GaZnAgSe₃ (space group Cm, No. 8), under uniaxial strain of +1% in the [010] direction / DFT-HSE06 / theoretical band gap E_g: 1.06 eV
HgPbSe₂ (space group Pmc2₁, No. 26) / SCAN0 / theoretical band gap E_g: 2.23 eV
Ir₂UGe₂ (space group I4/mmm, No. 139) / optB86b-vdW (remark: not the ground state) / theoretical band gap E_g: 0.00 eV
Sn₂CaBa₃O₉ (space group P3̄m1, No. 164), -3% biaxial (101̄0) strain at constant perpendicular cell length / DFT-PBEsol / theoretical band gap E_g: 0.00 eV
Al7P2AsSb4 (space group R3m), on the lattice of Ga7P2AsSb4 / DFT-PBEsol / theoretical band gap E_g: 0.34 eV
TaFeMg₂N₄ (space group P2/m, No. 10) / DFT-r2SCAN (remark: not the ground state) / theoretical band gap E_g: 0.00 eV
CdGeTeO6 (space group P-31c) / B1WC / theoretical band gap E_g: 3.55 eV
Pb₂Ge₃C (space group Cm, No. 8) / vdW-DF3-opt2 / theoretical band gap E_g: 0.00 eV